Calculated properties

Ti3Cu2CdGa6 [P4/mmm] / vdW-DF-cx / formation energy from the elements -0.36 eV/atom
SnMoO4 [Pnma] / r2SCAN meta-GGA / formation energy from the elements -1.88 eV/atom
CsK4SbTe [P4/mmm] / HSE06+D3 / formation energy from the elements -0.80 eV/atom
Rh2ZnTe [P4/nmm] / r2SCAN meta-GGA / formation energy from the elements -0.39 eV/atom
Zr3Ti2NiSb3 [P63/mcm] / r2SCAN meta-GGA / formation energy from the elements -0.72 eV/atom
Ni2GaSn2 [P-3m1] / r2SCAN meta-GGA / formation energy from the elements -0.10 eV/atom
BaSrCaH4F2 [I4mm] / r2SCAN meta-GGA / formation energy from the elements -1.79 eV/atom
PaVSiO7 [P213] / r2SCAN meta-GGA / formation energy from the elements -3.11 eV/atom
La12BiMg3Al5Se27 [P3] / r2SCAN meta-GGA / formation energy from the elements -1.85 eV/atom
RbInO2 [P3121] / r2SCAN+rVV10 / formation energy from the elements -1.65 eV/atom
K5Li3Ba4Mg4H24 [R3m] / r2SCAN meta-GGA / formation energy from the elements -0.42 eV/atom
PrRuSi [P4/nmm] / GGA-PBEsol / formation energy from the elements -0.77 eV/atom
CuMnCrO4 [P4122] / r2SCAN+U / formation energy from the elements -1.81 eV/atom
IrSe2 [Pa-3] / r2SCAN meta-GGA / formation energy from the elements -0.29 eV/atom
Sc2Rh3Bi2 [P4/mmm] / r2SCAN meta-GGA / formation energy from the elements -0.65 eV/atom
ThCd16Ge15As32 [P-4] / HSEsol / formation energy from the elements -0.14 eV/atom